Ga4Mn5Zn [P4/mmm], (101)-oriented surface, 7.9 Å thin film; r²SCAN; average nearest-neighbor distance ⟨d_NN⟩: 2.653 Å; slab thickness between the outermost nuclei: 7.640 Å; shortest interatomic distance: 2.626 Å
AuNiSn6 [R-3]; PBEsol; heat of formation: -0.11 eV/atom
O3SrZr [C2/c]; rVV10; calculated smallest direct gap: 4.272 eV
B2W3 [P4/mbm], (101)-oriented surface, 8.4 Å thin film; HSE06 (remark: doubtful: it includes the strain energy of another functional's geometry); specific surface energy: 3.62 J m⁻²
AlMn [I41/amd], (101)-oriented surface, 13.2 Å thin film; MS1; density of states within about 0.2 eV of the Fermi energy: 0.467 states/eV per atom; spin polarisation of the electronic states near the Fermi level: -16.64 %; maximum atom-resolved spin moment: 3.777 μB
Al2CoRu2 [I4/mmm], (001)-oriented surface, 21.1 Å thin film; r²SCAN; work function Φ: 3.27 eV
Cs2KIrF6 [Fm-3m], (110) surface, 12.8 Å film; HSE06; ionization energy: 4.99 eV
KCNSe [P21/c]; HSE06; lattice parameter a: 4.613 Å; unit-cell parameter b: 7.829 Å; c: 12.11 Å